crystal  symmetry  method  result
Li6VO5Cl  F-43m  HSE06  calculated band gap 5.02 eV
CoPdPt4  P4/mmm  r2SCAN  bulk modulus 242 GPa
Sr3CoNbO7  Aea2  r²SCAN+U  electron density of states mass 1.2 m_e; effective density of conduction states at 300 K 3.4e+19 per cm³; distance to the next conduction band of its spin 0.77 eV; hole mass 0.96 m_e; hole density of states mass 2.7 m_e; effective density of valence states at 300 K 1.1e+20 per cm³
Zr3Ru3Ge2Si  P-62m  r2SCAN  states at the Fermi level 0.42 per eV per atom
TlCe(CO3)2  C2/c  r²SCAN+U  electron density of states mass 16 m_e; effective density of conduction states at 300 K 1.6e+21 per cm³; distance to the next conduction band of its spin 0.00 eV; distance to the conduction bottom of the other spin 0.72 eV; hole density of states mass 31 m_e; effective density of valence states at 300 K 4.3e+21 per cm³
SrInGe  P63/mmc  r2SCAN  resistivity times mean free path along worst axis 75.0 ×10⁻¹⁶ Ω m²
TlNpSnSe3  P21/m  r²SCAN+rVV10  other spins edge below the valence band top 0.41 eV; other spins edge above the conduction band bottom 0.02 eV
K2SrNp2O7  I4/mmm  r²SCAN+U  field gradient Vzz (K) -1.30 ×10²¹ V/m²; field gradient's asymmetry (K) 0.02; quadrupole coupling size (K) 1.89 MHz; highest NQR line (K) 0.946 MHz; field gradient Vzz (Sr) -0.62 ×10²¹ V/m²; field gradient's asymmetry (Sr) 0.11
SrGeOSe2  P212121  r2SCAN  field gradient Vzz (Sr) -6.02 ×10²¹ V/m²; field gradient's asymmetry (Sr) 0.89; quadrupole coupling size (Sr) 44.4 MHz; highest NQR line (Sr) 6.91 MHz; field gradient Vzz (Ge) 6.06 ×10²¹ V/m²; field gradient's asymmetry (Ge) 0.85
CaYV2O6  Pc  r²SCAN+U  volume 11.0 Å³ per atom
Mg4PdPt3  R-3m  r2SCAN  plasma frequency 6.27 eV; rms Fermi velocity 7.98 ×10⁵ m/s; resistivity times mean free path 10.7 ×10⁻¹⁶ Ω m²; lowest plasma frequency 6.10 eV; highest plasma frequency 6.36 eV; resistivity times mean free path along best axis 10.5 ×10⁻¹⁶ Ω m²
RbYNiCl6  P312  HSE06  sizes of the largest moments within atomic spheres (Ni) 1.70 μB